* TaP₂ (C2/m): PBEsol (remark: without LO-TO splitting) top optical phonon 450 cm-1
* NaBiSTe (R3m): PET-OMAD-S (machine-learned potential) (remark: without LO-TO splitting) top optical phonon 200 cm-1
* TaNb₃AsBi₃ (Pmm2), ε_[010] = +1.2%, uniaxial: PBEsol (remark: without LO-TO splitting) top optical phonon 240 cm-1
* Cu₂O (Fm3̄m): rigid-ion Morse (force field) (remark: without LO-TO splitting) top optical phonon 617 cm-1; vs experimental value: Cu2O (Pn-3m): highest zone-centre phonon 637 cm⁻¹ (Γ4- (Γ15-) mode)
* InAl₅AsSb₅ (P3m1), biaxial ε∥ = +1.5%, (112̄0) plane: PET-MAD-S 1.6 (machine-learned potential) (remark: without LO-TO splitting) top optical phonon 345 cm-1
* SrCaPt₂Al (Imm2): r²SCAN (remark: without LO-TO splitting) top optical phonon 333 cm-1
* CaOBr (C2/m): PBEsol (remark: without LO-TO splitting) top optical phonon 803 cm-1
* ordered SnS₀.₆Se₀.₄ (R3̄m), in the Pb₅S₃Se₂ lattice: PBEsol (remark: without LO-TO splitting) top optical phonon 202 cm-1